Simulation summary

1. rhombohedral YOF (R-3m), Se on O's site: DD-RSH-CAM (remark: a charge may not be stable; the carriers may be the host's own; the host's gap may be too wide) charge-state transition level (0/1-) referenced to the VBM 7.22 eV, charge-state transition level (0/1-) under the CBM 1.31 eV, charge-state transition level (1-/2-) referenced to the VBM 7.44 eV, charge-state transition level (1-/2-) under the CBM 1.09 eV, charge-state transition level (2-/3-) referenced to the VBM 7.68 eV, charge-state transition level (2-/3-) under the CBM 0.84 eV